Calculated properties

compound  case  functional  remark  result
aqueous Ge-Si oxidation by CH3CO3H (SiGe cluster model: GeH(SiH₃)₂-SiH₃)  3 further explicit waters, etchant at 1 mol/L, one-step oxidation  PBE0-D3(BJ)/SMD//B3LYP-D4  this method missed its lab check; the change with temperature is unreliable; ωB97M-V's barriers for Ge and SiGe are far above those from measured etch rates  log10 of the Eyring rate per bond in s⁻¹ (80 °C, 1 mol/L of etchant) -3.4
Gd-substituted wurtzite AlN (33.3% cation-site substitution)  (0001) film at -2% biaxial strain, one quasi-random Al32Gd16N48 cell, uniform polarization reversal through the layered hexagonal structure  r2SCAN+rVV10  not checked against measurements  switching barrier 473.5 meV per formula unit; energy of the reversed state relative to the start, with the dopants left in place 5.1 meV per formula unit
gaseous MoCl5(OMe2)⁻  triplet, anion of: pentachloro(dimethyl ether)molybdenum  ωB97X-D3(BJ)  -  shortest Mo-Cl distance (center to ligand) 2.260 Å; longest Mo-Cl distance (center to ligand) 2.389 Å; Mo-O distance 2.274 Å; smallest Cl-Mo-Cl angle 88 degrees; largest Cl-Mo-Cl angle 176 degrees; smallest Cl-Mo-O angle 80 degrees
single Zn adatom on clean GaN(101̄0)  -  r2SCAN+rVV10  -  distance to the nearest N atom (at the easiest hop's saddle) 2.82 Å; height above the clean surface's outermost atom (at the easiest hop's saddle) 1.76 Å; Bader charge (at the easiest hop's saddle) 0.13 e; magnitude of its Hirshfeld spin moment (at the easiest hop's saddle) 0.00 μB
the reaction hfac* + H2O2* → Hhfac* + OOH* on Rh(111)  Hhfac: hexafluoroacetylacetone (enol), hfac: hexafluoroacetylacetonate  harmonic transition-state theory on RPBE//rev-vdW-DF2  a lower minimum lies just before the saddle  log10 of the forward rate constant in s⁻¹ (200 °C, per site at unit coverages) 8.0; log10 of the forward rate constant in s⁻¹ (300 °C, per site at unit coverages) 8.6; log10 of the forward rate constant in s⁻¹ (400 °C, per site at unit coverages) 9.0
OH-terminated amorphous HfO₂ (6.7 OH nm⁻²)  reaction O-H* + Hf(MeCp)2Me2 → O-Hf(MeCp)Me2* + MeCpH (Hf(MeCp)2Me2 = dimethylbis(methylcyclopentadienyl)hafnium) at a full inhibitor layer of aniline (bound by aniline + OH* → C6H6N* + H2O; 4.2 per nm²), 1.19 nm² cell, gas at 10 Pa  transition-state theory on ωB97M-V//r2SCAN+rVV10  not checked against measurements; crowded by its periodic images; from a constrained structure, not a true saddle; one patch of a glass that a learned potential made; with estimated vibrations  log10 of the rate constant of the reaction from the adsorbed state in s⁻¹ (250 °C) -52.6
am-Ga₂O₃  O atom (bonded to 3 Ga; 2.42 Å from the defect) at an O vacancy (charge 0; the missing O was bonded to 3 Ga; nearest metals Ga at 1.4 Å, Ga at 1.6 Å, Ga at 2.1 Å, Ga at 3.0 Å and Ga at 3.4 Å)  LAK on r2SCAN geometries  such values missed their lab check; a learned potential made the glass  quadrupole coupling C_Q of ¹⁷O 5.14 MHz
oxidative addition reaction RhCl(PF₃) + NH₃ → RhH(NH₂)Cl(PF₃) in the gas phase  -  PBE0-D3(BJ)//ωB97X-D3(BJ)  the same calculation in ωB97M-V missed its lab check on activation energies  activation enthalpy at 298 K (from separated reactants, triplet path) 91.6 kJ/mol